crystal	space group	case	method	remark	result
orthorhombic Mo2Au	No. 69	-	r2SCAN	-	density of states within about 0.4 eV of the Fermi level 0.706 states/eV per atom; highest zone-centre vibration of the computed cell 228.7 cm⁻¹
tetragonal ordered Pd3AuZn1.5Cd0.5	No. 107	-	PBEsol	-	density of states within about 0.4 eV of the Fermi level 0.257 states/eV per atom
orthorhombic ordered Ba0.5Ca0.5Ag2Sn2	No. 65	-	HSE06	-	density of states within about 0.4 eV of the Fermi level 0.315 states/eV per atom; energy of mixing from BaAg2Sn2 and CaAg2Sn2 in the I4/mmm structure 10.05 meV/atom
hexagonal TiNiIn	No. 189	-	r2SCAN	-	density of states within about 0.4 eV of the Fermi level 0.680 states/eV per atom; highest zone-centre vibration of the computed cell 252.7 cm⁻¹
orthorhombic Co4CuAgAl2	No. 65	-	PBEsol	doubtful: it relaxed to a cell whose proportions differ from the given one's by over 8%	density of states within about 0.4 eV of the Fermi level 1.191 states/eV per atom; spin polarisation near the Fermi level -67.50 %; shear modulus (Hill average) 57.45 GPa; Young's modulus (Hill average) 154.8 GPa; highest zone-centre vibration of the computed cell 347.2 cm⁻¹; largest spin moment on one atom 1.081 μB
monoclinic ordered Hf0.5Zr0.5TaSe4	No. 12	-	rVV10	-	density of states within about 0.4 eV of the Fermi level 0.391 states/eV per atom; shear modulus (Hill average) 25.09 GPa; Young's modulus (Hill average) 61.94 GPa; highest zone-centre vibration of the computed cell 251.7 cm⁻¹; energy of mixing from HfTaSe4 and ZrTaSe4 in the P-3m1 structure 0.144 meV/atom; Poisson's ratio (Hill average) 0.234
rhombohedral ordered Sr1.5Ca0.5Pt3Cu	No. 160	-	r2SCAN	-	density of states within about 0.4 eV of the Fermi level 0.434 states/eV per atom; highest zone-centre vibration of the computed cell 211.9 cm⁻¹; energy of mixing from Ca2Pt3Cu and Sr2Pt3Cu in the R-3m structure 4.769 meV/atom
Sc6CoNi3Zn2	I4mm	+1.6% biaxial strain in the (001) plane, other dimensions held	r2SCAN	-	density of states within about 0.4 eV of the Fermi level 0.653 states/eV per atom; energy relative to the unstrained cell 6.294 meV/atom; mean in-plane stress, positive in tension 3.725 GPa
monoclinic InAlBSb3	No. 8	-	HISS	-	density of states within about 0.4 eV of the Fermi level 0.042 states/eV per atom
monoclinic ordered Ba2Zn0.5Cd0.5	No. 10	-	HISS	-	density of states within about 0.4 eV of the Fermi level 0.870 states/eV per atom; energy of mixing from Ba2Zn and Ba2Cd in the I4/mmm structure 4.677 meV/atom
ScInTe2	Cm	-	r2SCAN+SOC	-	density of states within about 0.4 eV of the Fermi level 0.236 states/eV per atom
orthorhombic Sc3Hf2AlRh6	No. 71	-3.6% biaxial strain in the (010) plane, other dimensions held	r2SCAN+SOC	-	density of states within about 0.4 eV of the Fermi level 0.552 states/eV per atom; energy relative to the unstrained cell 50.69 meV/atom; mean in-plane stress, positive in tension -14.81 GPa
Ti3FeRh2	P4/mmm	-	HSE06	-	density of states within about 0.4 eV of the Fermi level 0.394 states/eV per atom
orthorhombic Ca3YLu2Rh6	No. 65	-	BEEF-vdW	-	density of states within about 0.4 eV of the Fermi level 0.381 states/eV per atom
tetragonal HfPt2Au	No. 139	-	PBEsol	-	density of states within about 0.4 eV of the Fermi level 0.291 states/eV per atom; highest zone-centre vibration of the computed cell 170.6 cm⁻¹
Ni10SnSb	C2/m	-	optB86b-vdW	-	density of states within about 0.4 eV of the Fermi level 1.379 states/eV per atom
monoclinic CoPt2Ni	No. 12	-	optB88-vdW	-	density of states within about 0.4 eV of the Fermi level 1.393 states/eV per atom; spin polarisation near the Fermi level -57.15 %; largest spin moment on one atom 1.866 μB
trigonal Ti2NbAlC2	No. 156	-	r2SCAN	-	density of states within about 0.4 eV of the Fermi level 0.315 states/eV per atom
monoclinic ordered CaHf0.5Zr0.5SbP	No. 10	-	r2SCAN	-	density of states within about 0.4 eV of the Fermi level 0.157 states/eV per atom; highest zone-centre vibration of the computed cell 265.6 cm⁻¹; energy of mixing from Ca2HfZrSb4 and Ca2HfZrP4 in the P2/m structure 115.1 meV/atom
BaSr3Ni4Si4	I4mm	at 3 GPa	vdW-DF-cx	-	density of states within about 0.4 eV of the Fermi level 0.706 states/eV per atom
PdAlSn	F-43m	-	vdW-DF-cx	-	density of states within about 0.4 eV of the Fermi level 0.323 states/eV per atom
NbTaRu4	Amm2	-	PBEsol	-	density of states within about 0.4 eV of the Fermi level 0.841 states/eV per atom; highest zone-centre vibration of the computed cell 278.0 cm⁻¹
orthorhombic ZrIr2Pt	No. 65	-	SCAN+rVV10	-	density of states within about 0.4 eV of the Fermi level 0.402 states/eV per atom
trigonal Ti2VAlC2	No. 156	on the lattice of Ti2NbAlC2	WC	-	density of states within about 0.4 eV of the Fermi level 0.404 states/eV per atom